Simulation summary

PBE predicts that fcc ScH3 has a theoretical density of 2.96 g/cm^3, an energy relative to competing phases of 93 meV/atom, a cohesive energy per atom of 3.16 eV atom⁻¹ and a D(EF) of 0.21 per eV per atom.

PBE predicts that PbBa2 [Fm-3m] has a total magnetic moment per atom of 0.00 Bohr magnetons per atom.

r²SCAN gives OsSi2P4 [Cmc2_1] an energy relative to competing phases of 42 meV/atom.

r²SCAN+rVV10 gives ordered InTe0.5S0.5 [R3m] a theoretical density of 5.11 g/cm^3, an energy relative to competing phases of 41 meV/atom and a cohesive energy per atom of 3.25 eV atom⁻¹.

r²SCAN gives CuTi2N [P6_3/mmc] a theoretical density of 5.81 g/cm^3, an energy relative to competing phases of 108 meV/atom, a cohesive energy per atom of 5.50 eV atom⁻¹ and a D(EF) of 0.42 per eV per atom.

r²SCAN predicts that Cd2IrBa [Cmcm] has an average volume per atom of 25.9 A^3/atom.

r²SCAN gives Ga2BeNi3 [P4/mmm] a total magnetic moment per atom of 0.00 Bohr magnetons per atom.

HSE06 predicts that Cs3P11 [Pbcn] has a total magnetic moment per atom of 0.00 Bohr magnetons per atom.

r²SCAN gives CdMg2P2 [P-3m1] a total magnetic moment per atom of 0.00 Bohr magnetons per atom.

r²SCAN+rVV10 predicts that UO2F2 [R-3m] has a modulus of rigidity of 26 GPa and a Young's modulus of elasticity of 65 GPa.

r²SCAN predicts that Pt2SrSi2 [P4/nmm] (NSP calculation) has an average volume per atom of 18.3 A^3/atom.

HSE06 gives K7As3 [P-6m2] an average volume per atom of 35.5 A^3/atom.

r²SCAN gives Li4RhAlGe2 [P-4m2] a bulk modulus B of 71 GPa.

r²SCAN predicts that WSbO5F [Imma] has a theoretical density of 4.85 g/cm^3 and a cohesive energy per atom of 5.09 eV atom⁻¹.

r²SCAN+D4 gives C4N2Cl6 [P-1] a theoretical density of 1.82 g/cm^3 and an energy relative to competing phases of 125 meV/atom.

PBE predicts that MnNiMg2O4 [P4/mmm] has an average volume per atom of 9.8 A^3/atom.

HSE06 predicts that MgCuYSeS2 [Cmcm] has a formation energy per atom of -1.46 eV atom⁻¹.

r²SCAN predicts that PdRh3Na2B4 [C222] has a formation energy per atom of -0.30 eV atom⁻¹.

r²SCAN+U+rVV10 gives VMnBiO5 [P-1] a total magnetic moment per atom of 0.00 Bohr magnetons per atom.

r²SCAN predicts that SrRhPdAs2 [I-4m2] has a theoretical density of 7.52 g/cm^3, a cohesive energy per atom of 4.22 eV atom⁻¹ and a D(EF) of 0.68 per eV per atom.

r²SCAN predicts that Pt2IrW [Pmmn] has a theoretical density of 21.23 g/cm^3, an energy relative to competing phases of 89 meV/atom, a cohesive energy per atom of 6.85 eV atom⁻¹ and a D(EF) of 0.72 per eV per atom.

r²SCAN+rVV10 gives cubic perovskite MnKF3 a total magnetic moment per atom of 0.00 Bohr magnetons per atom.

r²SCAN predicts that ordered Na0.5Li0.5AuSi [Imm2] has a total magnetic moment per atom of 0.00 Bohr magnetons per atom.

r²SCAN gives Os4V3Si [Im-3m] a total magnetic moment per atom of 0.29 Bohr magnetons per atom.

r²SCAN+U+rVV10 gives MnCr2O2F4 [P42/mnm] a calculated Eg^dir of 2.24 eV.

r²SCAN+rVV10 gives YScSe3 [Pnma] a theoretical density of 5.30 g/cm^3, an energy relative to competing phases of 52 meV/atom and a cohesive energy per atom of 5.37 eV atom⁻¹.

r²SCAN+rVV10 predicts that MoO2Br2 [Cm] has a total magnetic moment per atom of 0.00 Bohr magnetons per atom.

r²SCAN+rVV10 predicts that RbMgSb [P-6m2] has an average volume per atom of 37.4 A^3/atom.

PBE gives Al3CuPt4 [Pbam] a calculated electronic band gap of 0.00 eV.

HSE06 gives AlSCl [Iba2] a calculated electronic band gap of 5.68 eV.

r²SCAN gives CuPt-ordered InGaP2 [R3m] a formation energy per atom of -0.41 eV atom⁻¹.

PBE predicts that KRb2Cl3 [P-3m1] has a calculated Eg^dir of 4.88 eV.